Simulation summary

| Crystal | Symmetry | System | Theory | Remark | Result |
|---|---|---|---|---|---|
| AlSBr | No. 12 | - | r2SCAN+rVV10 | - | average volume per atom 25.9 Å^3/atom |
| In5GaSb6 | No. 157 | - | DFT (PBEsol) | - | formation energy per atom -0.07 eV per atom |
| CaGa2SiN4 | No. 121 | - | r2SCAN meta-GGA | - | lowest zone-centre optic mode frequency (negative when imaginary) 199.2 cm⁻¹; mean clamped-ion dielectric constant 5.341; directionally averaged long-wavelength refractive index 2.311; linear birefringence (e-ray index minus o-ray index) -0.053 |
| Mn2SiSe4 | No. 65 | - | r2SCAN meta-GGA | without LO-TO splitting | highest Γ-point phonon frequency 379 cm⁻¹ |
| NaBaLaI6 | No. 143 | - | DFT (PBEsol) | - | static relative permittivity 10.8 |
| YGe2TaO8 | I-4m2 | - | DFT (PBEsol) | - | lowest zone-centre optic mode frequency (negative when imaginary) 81.17 cm⁻¹; mean clamped-ion dielectric constant 4.521; directionally averaged long-wavelength refractive index 2.126; linear birefringence (e-ray index minus o-ray index) 0.146 |
| Ti3Zn2Ga | No. 123 | - | PBEsol+DMFT | - | largest local d moment surviving at long times in the paramagnet 0.466 μB; largest equal-time local magnetic moment of any d shell 1.767 μB; mass enhancement m*/m 1.431 |
| La3ZnSn2 | No. 123 | - | DFT-LDA | - | formation energy per atom -0.57 eV per atom |
| ordered Rb1.5K0.5Te | No. 115 | - | WC | - | calculated minimum direct energy gap 2.019 eV |
| BaAg2Si2 | No. 139 | under biaxial strain of +2% in the (110) plane | r2SCAN meta-GGA | - | average volume per atom 22.3 Å^3/atom |
| ZrIrCoAl | No. 216 | - | HSE12s | - | density of states within about 0.2 eV of the Fermi energy 0.214 states/eV per atom; spin polarisation of the electronic states near the Fermi level 99.95 %; Hill-averaged shear modulus G_H 90.82 GPa; VRH Young's modulus 233.4 GPa; elastic stiffness c11 273.5 GPa; elastic stiffness c12 134.3 GPa |
| ordered Zr0.5Ti0.5N | No. 59 | - | r2SCAN meta-GGA | - | density of states within about 0.2 eV of the Fermi energy 0.378 states/eV per atom |
| Fe3PdP | Pm-3m | - | rVV10 | - | magnetic moment per atom 1.47 μ_B/atom |
| Mg5ScPd3Zn3 | No. 44 | - | DFT (PBEsol) | - | density of states within about 0.4 eV of the Fermi energy 0.400 states/eV per atom |
| BaPtAuGe2 | I-4m2 | - | HSE06 hybrid DFT | - | formation energy per atom -0.60 eV per atom |
| Ba2Sb | I4/mmm | -1.5% uniaxial strain along [110], other dimensions held | HSE06 hybrid DFT | - | calculated VBM–CBM gap 0.00 eV |